Calculated properties

- Ru(acac)2(CO)2 adsorbed on Ru(0001) precovered with 1.3 acac per nm², 1.59 nm² cell, acac: acetylacetonate: rev-vdW-DF2 shortest adsorbate-surface Ru-Ru bond length 2.95 Å, d(C_ads–Ru_surf), shortest 2.04 Å, d(O_ads–Ru_surf), shortest 2.10 Å, longest C-C bond length in the adsorbate 1.51 Å, longest ruthenium-oxygen bond length in the adsorbate 2.17 Å, longest carbon-oxygen bond length in the adsorbate 1.42 Å